Calculated properties

## 4H-SiC, B$_{Si}$–B$_{Si}$ pair, 4H polytype, charge -1, spin 1/2, on the hexagonal site of Si and the hexagonal site of Si, about C1 symmetry, nucleus: B with 4 C at 1.67 to 1.79 Å, part of the defect, 1.67 Å from the atom with the most spin
r2SCAN on HSE06 geometries results
remark: in a test radical the isotropic part was over 25% off the all-electron value
¹¹B isotropic HFCC: -23.2 MHz
dipolar hyperfine coupling T of ¹¹B (A∥ = a$_{iso}$ + 2T): 1.54 MHz

## the gas-phase reaction Zr(nPr)Cl3 → ZrHCl3 + propene
r2SCAN-D4//PBE0-D3(BJ) results
remark: not checked against measurements
reaction enthalpy ΔH$_{r}$ at T = 298 K: 138.2 kJ mol⁻¹

## InGaZnO$_{4}$ in the amorphous phase, Zn atom (bonded to 4 O at 1.90 to 2.07 Å), undefected host, quenched structure no. 2
LAK on r2SCAN geometries results
remark: such values missed their lab check; a learned potential made the glass
⁶⁷Zn quadrupolar coupling constant C_Q: -17.7 MHz

## Co$_{2}$Al$_{5}$ (space group P6$_{3}$/mmc)
r2SCAN+rVV10//rev-vdW-DF2 results
remark: not checked against measurements
harmonic formation free energy at 200 °C: -0.385 eV/atom
harmonic formation free energy at 300 °C: -0.380 eV/atom
harmonic formation free energy at 400 °C: -0.375 eV/atom

## amorphous In-Ga-Zn-O (In:Ga:Zn = 2:1:1), 36 In atoms, undefected host, quenched structure no. 7
r2SCAN results
remark: such values missed their lab check, which had only other elements; a learned potential made the glass
absolute indium-115 quadrupolar coupling C_Q averaged over all indium atoms: 184 MHz
site-averaged magnitude of the ¹¹⁵In NMR quadrupolar coupling C_Q (3 sites with 4 O in the first coordination shell): 271 MHz
site-averaged magnitude of the ¹¹⁵In NMR quadrupolar coupling C_Q (17 sites with 5 O in the first coordination shell): 172 MHz
site-averaged magnitude of the ¹¹⁵In NMR quadrupolar coupling C_Q (16 sites with 6 O in the first coordination shell): 182 MHz

## amorphous In-Ga oxide (In:Ga = 1:2), In atom (neighbours O at 2.09, 2.09, 2.13, 2.16 and 2.21 Å; nearest metal Ga at 3.11 Å; 3.81 Å from the defect) at an O vacancy (charge +1; the missing O was bonded to 4 In; nearest metals In at 2.2 Å, In at 2.3 Å, In at 2.3 Å, Ga at 3.3 Å and Ga at 3.6 Å)
LAK on r2SCAN geometries results
remark: a learned potential made the glass; it may ionize in a larger cell; this form is never the stable one in HSE06
s-projected atomic spin population (PAW sphere): 0.004 electrons
p-electron spin moment of the atom within its PAW sphere: 0.000 electrons
spin-up minus spin-down d occupation in the atom's PAW sphere: 0.001 electrons

## Ru(0001) (clean surface), reaction C2H5S* + H2O → EtSH + OH* at a full inhibitor layer of ethanethiol (bound by EtSH → C2H5S* + ½ H2; 6.3 per nm²), supercell area 1.57 nm², p$_{gas}$ = 10 Pa
transition-state theory on optB88-vdW//r2SCAN+rVV10 results
remark: r2SCAN+rVV10 missed its lab check on layers' densities and losses; no saddle was found; the loss may only thin the layer
log10 of the site-normalised net rate (s⁻¹) at 150 °C, parallel reactions not considered: -7.9
log10 of the site-normalised net rate (s⁻¹) at 250 °C, parallel reactions not considered: -6.2
log10 of the site-normalised net rate (s⁻¹) at 350 °C, parallel reactions not considered: -4.9
log10 of the site-normalised net rate (s⁻¹) at 450 °C, parallel reactions not considered: -4.0

## electron-induced dipolar dissociation of gaseous CoF$_{2}$(NH$_{2}$) into F⁻ and CoF(NH$_{2}$)⁺
r2SCAN-D4//ωB97X-D3(BJ) results
remark: not checked against measurements; a ground state's spin is unsure
thermochemical reaction threshold ΔE(0 K): 9.65 eV

## aqueous half-reaction [Cu(C7H3NO4)(H2O)2] + e⁻ ⇌ [Cu(C7H3NO4)(H2O)]⁻ + H2O, ligand, in any protonation state: dipicolinate
r2SCAN-D4/SMD//B3LYP-D4 with no outer waters and a literature proton hydration energy results
remark: the same calculation in ωB97M-V/SMD missed its lab check; the method's mean absolute error on like measurements is 0.26 V
E° vs SHE: -0.41 V

## amorphous HfO$_{2}$ with 6.7 OH/nm², reaction O-H* + MoO2Br2 → O-MoOBr2(OH)*, 1.19 nm² supercell
r2SCAN+rVV10 results
remark: this method missed its lab check on barriers; one patch of a glass that a learned potential made
activation energy E$_{a}$ referenced to the adsorbed state: 0.56 eV
ΔE$_{TS}$ (vs. separated reactants): -1.46 eV

## Nb (space group Im-3m), free-standing 1.09 nm diameter [110] nanowire, 24 atoms per repeat
r2SCAN results
remark: magnetic here, unlike the bulk, perhaps spuriously
average bond length change upon relaxation from the ideal cut: -2.7 %
max. NW cross-sectional width (nucleus to nucleus): 9.7 Å

## amorphous In-Ga-Zn-O (In:Ga:Zn = 3:1:2), metal with a share of the trapped electrons at an O vacancy holding one H (charge -1; with two electrons trapped on metals)
HSE06 ΔSCF on r2SCAN geometries results
remark: not checked against measurements; a learned potential made the glass; without the cell's charged background, about 0.2 eV higher per unit of positive charge; most sites may ionize in a larger cell; some sites include a lasting rearrangement of the glass; most sites are probably less stable than at charge +1
In 3d ⟨ΔE$_{b}$⟩ over 16 In sites (zero at the mean In binding energy of the film without defects): -0.42 eV
minimum In 3d core-level binding-energy shift over 16 In sites (relative to the In mean in the defect-free film): -1.41 eV
In 3d core-level shift (CLS) from the mean In 3d BE of the defect-free film, maximum across the 16 sites that are In: 0.11 eV
In 3d core-level shift (CLS) averaged over the 6 sites with 3 O as bonded neighbours and referenced to the mean In binding energy in the defect-free film: -0.51 eV
In 3d core-level shift (CLS) averaged over the 4 sites with 4 O as bonded neighbours and referenced to the mean In binding energy in the defect-free film: -0.31 eV
In 3d core-level shift (CLS) averaged over the 4 sites with 5 O as bonded neighbours and referenced to the mean In binding energy in the defect-free film: -0.39 eV

## reaction Al(CH3CH(CH2)CH3)2(Me-amd)* → Al(CH3CH(CH2)CH3)2* + Me-amd* on Al-terminated θ-CuAl2(001), Me-amd: N,N'-dimethylacetamidinate
harmonic transition-state theory on r2SCAN+rVV10//rev-vdW-DF2 results
remark: the same calculation in rev-vdW-DF2 missed its lab check on barriers; the path may rise further; only an estimate, as no saddle converged
log10 of the forward rate constant in s⁻¹ at 200 °C: 1.9
log10 of the forward rate constant in s⁻¹ at 300 °C: 3.8
log10 of the forward rate constant in s⁻¹ at 400 °C: 5.2
log10 of the backward rate constant in site⁻¹ s⁻¹ at 300 °C and unit coverages: 4.4
log10 of the reactive sticking probability at 300 °C: -0.4

## gas-phase ion-pair formation e⁻ + ZrEtCl3 → ZrEtCl2⁺ + Cl⁻ + e⁻
B2GP-PLYP-D3(BJ)//ωB97X-D3(BJ) results
remark: not checked against measurements
thermochemical reaction threshold ΔE(0 K): 8.38 eV

## gas-phase dissociation GeCl3(Me-amd)⁻ → GeCl3⁻ + Me-amd, Me-amd: N,N'-dimethylacetamidinato
ωB97M-V//ωB97X-D3(BJ) results
remark: not checked against measurements
0 K dissociation energy: 0.65 eV

## freestanding (110)-oriented rutile TiO$_{2}$ (P42/mnm) film 4 cation layers thick, 2×1 lateral supercell (A = 38 Å²), top and bottom surfaces each carrying 5 H$_{2}$O
r2SCAN on r2SCAN+rVV10 geometries results
remark: the same calculation in r2SCAN+rVV10 missed its lab check
surface energy σ (mean of both faces, relative to the crystal and free H2O at 0 K): -0.9 J m-2
ΔE per adsorbed H$_{2}$O with respect to the clean film (negative when adsorption is favored): -0.718 eV